Q: What does HSE12 give for V4RhAu3 (space group #139) (remark: doubtful: a missing or small moment may come from starting with too little spin, or none; without LO-TO splitting)?
A: The top zone-centre optical mode is 264 cm-1.

Task: estimate the HSE06 hybrid DFT result for ordered Ba0.5Sr1.5Zn (space group #99) (-1% uniaxial deformation along [001]).
Answer: volume per atom 40.0 Å3/atom

Q: What does DFT (PBEsol) give for MgZnSe2 (space group P3m1)?
A: The compression modulus is 55 GPa.

Q: What does HISS give for chalcopyrite CdSnAs2?
A: The volume per atom is 27.8 Å3/atom.

Task: estimate the PET-OMat-S (machine-learned potential) result for Ti4S3O3 (space group #5) (remark: without LO-TO splitting).
Answer: top zone-centre optical mode 519 cm-1

Task: estimate the HSE06 hybrid DFT result for LaInS2 (space group P63/mmc).
Answer: crystallographic density Dx 4.531 g cm⁻³, mean nearest-neighbor separation 2.993 Å, lattice parameter a 4.237 Å, cell length c 14.99 Å and ⟨d⟩ from the La site to its 6 NNs 2.895 Å

Task: estimate the DFT (PBEsol) result for CaPbF6 (space group #225).
Answer: mean high-frequency relative permittivity 2.079, orientationally averaged refractive index in the long-wavelength limit 1.442, optical birefringence (extraordinary minus ordinary) 0.000 and lowest zone-center optical phonon frequency (negative if imaginary) -25.77 cm-1

Q: What does r2SCAN meta-GGA give for BaHfP2O8 (space group #164) (remark: doubtful)?
A: The hole effective mass mh* harmonically averaged over directions is 2.058 m_0.